Compound; Space group; Case; Functional; Remark; Result
Ni3Y2P4; P-4m2; -; OFR2; -; average DOS within approximately ±0.2 eV of the Fermi level 0.318 states/eV per atom
SnPb4S4Se; R-3m; (0001) in-plane biaxial strain of +2%; DFT-PBEsol; without LO-TO splitting; top zone-centre optical mode 222 1/cm